First-principles data

Ir (space group Fm-3m), cleavage through a sheet of Pt on Ir sites in the (111) plane, 3.91 Pt per nm² or 1 per 4 primitive cells of the plane, neutral cell, cut between atomic planes 2.22 Å apart
functional: r²SCAN+rVV10 on r²SCAN geometries
remark: not checked against measurements
change in rigid work of separation per Pt atom relative to the pure crystal: -0.56 eV
peak cohesive stress in unrelaxed cleavage, approximated by the stress at r2SCAN's peak-stress opening: 42.0 GPa
estimated change in peak cohesive stress (σ_max − σ_max,pure)/σ_max,pure at the r2SCAN peak-traction opening: -6.9 %